According to r2SCAN, the Mössbauer hyperfine parameters of 119Sn in Sn₇Pt₂La₃ [Cmmm, no. 65] has an average Mössbauer isomer shift (IS) referenced to CaSnO₃ or SnO₂ of 2.05 mm/s.
At the r2SCAN level, the Mössbauer hyperfine parameters of 119Sn in Sn₄InMg [P2₁/c, no. 14] shows an average Mössbauer isomer shift (IS) referenced to CaSnO₃ or SnO₂ of 2.74 mm/s.
At the r2SCAN level, the Mössbauer hyperfine parameters of 119Sn in Sn₃Hf₂Sc₄C₃ [C2/c, no. 15] shows an average Mössbauer isomer shift (IS) referenced to CaSnO₃ or SnO₂ of 2.15 mm/s.
At the r2SCAN level, the Mössbauer hyperfine parameters of 119Sn in Sn₃Mg₄ [Immm, no. 71] shows an average Mössbauer isomer shift (IS) referenced to CaSnO₃ or SnO₂ of 2.41 mm/s.
At the r2SCAN level, the Mössbauer hyperfine parameters of 119Sn in Sn₃GaAu₄Sr₂ [P4̄m2, no. 115] shows an average Mössbauer isomer shift (IS) referenced to CaSnO₃ or SnO₂ of 1.90 mm/s.
At the r2SCAN level, the Mössbauer hyperfine parameters of 119Sn in Sn₅Ir₃Ba₂ [Ibam, no. 72] shows an average Mössbauer isomer shift (IS) referenced to CaSnO₃ or SnO₂ of 1.88 mm/s.
At the r2SCAN level, the Mössbauer hyperfine parameters of 119Sn in Sn₃Mg₄Ba [P4/mmm, no. 123] shows an average Mössbauer isomer shift (IS) referenced to CaSnO₃ or SnO₂ of 1.80 mm/s.
At the r2SCAN level, the Mössbauer hyperfine parameters of 119Sn in Sn₃Pt₃CeLa₂ [Amm2, no. 38] shows an average Mössbauer isomer shift (IS) referenced to CaSnO₃ or SnO₂ of 1.83 mm/s.
At the r2SCAN level, the Mössbauer hyperfine parameters of 119Sn in Sn₄GaAu₃Ba₂ [P4̄m2, no. 115] shows an average Mössbauer isomer shift (IS) referenced to CaSnO₃ or SnO₂ of 2.10 mm/s.
At the r2SCAN level, the Mössbauer hyperfine parameters of 119Sn in Sn₂Au₃Yb₂ [R3̄m, no. 166] shows an average Mössbauer isomer shift (IS) referenced to CaSnO₃ or SnO₂ of 1.84 mm/s.
At the r2SCAN level, the 119Sn Mössbauer spectrum of Y3Co2Sn4 [C2/m] shows an average Mössbauer isomer shift (IS) referenced to CaSnO₃ or SnO₂ of 1.82 mm/s.
According to r2SCAN, the 119Sn Mössbauer spectrum of Ca3Co2Sn7 [Cmmm] has an average Mössbauer isomer shift (IS) referenced to CaSnO₃ or SnO₂ of 2.13 mm/s.
At the r2SCAN level, the Mössbauer hyperfine parameters of 119Sn in Sn₄Ag₄Sr₃ [Immm, no. 71] shows an average Mössbauer isomer shift (IS) referenced to CaSnO₃ or SnO₂ of 2.09 mm/s.
At the r2SCAN level, the Mössbauer hyperfine parameters of 119Sn in Sn₂AlCa [I4/mmm, no. 139] shows an average Mössbauer isomer shift (IS) referenced to CaSnO₃ or SnO₂ of 2.20 mm/s.
According to r2SCAN+rVV10, the Mössbauer hyperfine parameters of 119Sn in Sn₄GaTe₅ [Immm, no. 71] has an average Mössbauer isomer shift (IS) referenced to CaSnO₃ or SnO₂ of 3.32 mm/s.
At the r2SCAN level, the Mössbauer hyperfine parameters of 119Sn in TaSnSe₂ [C2, no. 5] shows an average Mössbauer isomer shift (IS) referenced to CaSnO₃ or SnO₂ of 2.99 mm/s.
According to r2SCAN, the Mössbauer hyperfine parameters of 119Sn in Sn₂Sc [Cmmm, no. 65] has an average Mössbauer isomer shift (IS) referenced to CaSnO₃ or SnO₂ of 2.18 mm/s.
According to r2SCAN, the Mössbauer hyperfine parameters of 119Sn in Sn₄RhLa₂ [Amm2, no. 38] has an average Mössbauer isomer shift (IS) referenced to CaSnO₃ or SnO₂ of 2.02 mm/s.
According to r2SCAN, the Mössbauer hyperfine parameters of 119Sn in Sn₄Pt₃IrCa₂ [P4̄m2, no. 115] has an average Mössbauer isomer shift (IS) referenced to CaSnO₃ or SnO₂ of 1.59 mm/s.
At the r2SCAN level, the 119Sn Mössbauer spectrum of Ca7Ni4Sn13 [P4/m] shows an average Mössbauer isomer shift (IS) referenced to CaSnO₃ or SnO₂ of 2.05 mm/s.
At the r2SCAN level, the Mössbauer hyperfine parameters of 119Sn in Sn₃Mg₅K₂ [I4/mmm, no. 139] shows an average Mössbauer isomer shift (IS) referenced to CaSnO₃ or SnO₂ of 1.98 mm/s.
According to r2SCAN, the Mössbauer hyperfine parameters of 119Sn in Sn₂AgBa [Cmcm, no. 63] has an average Mössbauer isomer shift (IS) referenced to CaSnO₃ or SnO₂ of 2.12 mm/s.
At the r2SCAN level, the 119Sn Mössbauer spectrum of YTaNi2Sn2 [Pmn21] shows an average Mössbauer isomer shift (IS) referenced to CaSnO₃ or SnO₂ of 1.54 mm/s.
At the r2SCAN level, the Mössbauer hyperfine parameters of 119Sn in Sn₈MgSr₂ [P4/mmm, no. 123] shows an average Mössbauer isomer shift (IS) referenced to CaSnO₃ or SnO₂ of 2.62 mm/s.